Calculated properties

InAlGa2SbAs3 in Pmm2 / hybrid DFT (HSE06) / energy of mixing from InAl3SbAs3 and InGa3SbAs3 in the Pmm2 structure: 8.922 meV/atom
CaPd3Au2 in P6/mmm / DFT (PBEsol) / formation energy: -0.43 eV/atom
FeRh₂Al₈ in Immm / MACE-MPA-0 (machine-learned potential) (remark: not the ground state) / lowest optical phonon at the zone centre (negative if imaginary): -58.96 cm⁻¹
RhTaO₄ in P2/c, neutral O-site vacancy (V_{O}) (next to 1 Rh and 2 Ta), periodic cell with 48 atoms / HSEsol / calculated widest gap near the Fermi level: 1.378 eV / calculated gap between filled and empty levels: 1.378 eV
La₃AuS₆ in P1̄ / DFT (PBEsol) (remark: doubtful) / hole mass (harmonic mean over directions): 0.927 m_e
BiGaO₃ in P2₁/c / SevenNet-0 (machine-learned potential) / volume: 15.0 Å³/atom
VW₂GeSi₅ in Fmm2, (100)-oriented surface, film 9.0 angstroms in thickness / hybrid DFT (HSE06) / calculated band gap: 0.00 eV
Re₂SSeTe₂ in P1̄, ultrathin sheet, layer count 3 / HSE06+D3(BJ) / calculated band gap: 1.34 eV